DFT results

| formula | space group | method | remark | result |
|---|---|---|---|---|
| Mg2PbSeTe2 | No. 8 | MS2 | - | orientationally averaged effective hole mass (harmonic average) 0.800 m₀ |
| BAlN2 | No. 160 | GGA-PBEsol | doubtful | orientationally averaged effective hole mass (harmonic average) 0.839 m₀ |
| NbTlO4 | No. 30 | GGA-PBEsol | - | orientationally averaged effective hole mass (harmonic average) 1.862 m₀; Voigt–Reuss–Hill shear modulus 42.91 GPa; Hill-averaged Young's modulus 116.3 GPa; Poisson's ratio (Voigt–Reuss–Hill average) 0.356; longitudinal acoustic velocity (polycrystalline average) 4.952 km s⁻¹ |
| NbTaRb2S6 | No. 44 | optB88-vdW | - | orientationally averaged effective hole mass (harmonic average) 0.911 m₀ |